Simulation summary

Task: estimate the PET-MAD-S 1.6 (machine-learned potential) result for YSc$_{2}$InN$_{4}$ (#139) (+2.25% [100] uniaxial strain, lateral dimensions fixed).
Answer: energy relative to the unstrained structure 6.025 meV/atom and uniaxial stress (+ tensile, − compressive) 6.556 GPa